Simulation summary

According to r²SCAN, Mg2TaN3 (C2/c, No. 15) has a heat of formation of -1.31 eV/atom. At the r2SCAN+rVV10 level, ordered CaGa0.5Al0.5Si (Imm2, No. 44) shows a heat of formation of -0.48 eV/atom. At the r²SCAN level, GaRhO3 (P6_3/mmc, No. 194) shows a heat of formation of -1.47 eV/atom. At the r2SCAN+rVV10 level, K2Sc2As2O7 (P-3m1, No. 164) shows a heat of formation of -2.44 eV/atom. At the r²SCAN level, CsPt6P2 (I4/mmm) shows a heat of formation of -0.45 eV/atom. According to r²SCAN, Li2Pd (P-3m1) (no spin) has a heat of formation of -0.35 eV/atom. According to r2SCAN+rVV10, rock-salt scandium arsenide (Fm-3m, No. 225) has a heat of formation of -1.61 eV/atom. Measurements on it find a formation enthalpy of -272.7 kJ/mol, or -1.413 eV/atom (NaCl type, 298 K). At the r²SCAN level, GdOsH8 (I4mm, No. 107) shows a heat of formation of -0.23 eV/atom. According to r²SCAN, RbLaMo2O8 (P4/nnc, No. 126) has a heat of formation of -2.63 eV/atom. According to r²SCAN, TiPtSb (F-43m) has a heat of formation of -0.74 eV/atom. At the r²SCAN level, Rb3Ga5Al4 (I-4m2, No. 119) shows a heat of formation of -0.13 eV/atom. According to r2SCAN+rVV10, Al2CTe (I-42d, No. 122) has a heat of formation of -0.26 eV/atom. At the r²SCAN level, LiPt3B (P-62m) shows a heat of formation of -0.55 eV/atom. At the r2SCAN+rVV10 level, AuTe2Br (Cmcm) shows a heat of formation of -0.18 eV/atom. At the r²SCAN level, YbPdIn2 (Cmcm, No. 63) shows a heat of formation of -0.73 eV/atom. At the r²SCAN level, ThBi2 (P4/nmm) shows a heat of formation of -0.68 eV/atom.